Computed values

When YSc2S3 in P-3m1 is calculated with r²SCAN (remark: doubtful), the ρab (phonon-limited, 300 K) is 33.25 uOhm cm, the phonon-limited electrical resistivity ρc at 300 K is 31.07 uOhm cm, the electron-phonon coupling constant λ is 0.799 and the average distance an electron travels between collisions at 300 K is 3.122 nm.